Calculated properties

* Bi7Pt4Sb in R3, rhombohedral: PET-OMat-S (machine-learned potential) lowest optical phonon at the zone centre (negative if imaginary) 32.72 cm⁻¹
* delta-zirconium(II) hydride in Fm-3m, cubic: DFT-LDA (remark: doubtful: the cell is unstable against strain in DFT) elastic constant C11 104.3 GPa, elastic constant C12 171.5 GPa, elastic constant C44 -25.91 GPa
* MgO in Fm-3m: DFT-LDA calculated band gap 4.60 eV; vs expt.: band gap = 7.7 eV (rock salt)
* Hg2SSe in P6_3mc, hexagonal: DFT (PBEsol) lowest optical phonon at the zone centre (negative if imaginary) 18.28 cm⁻¹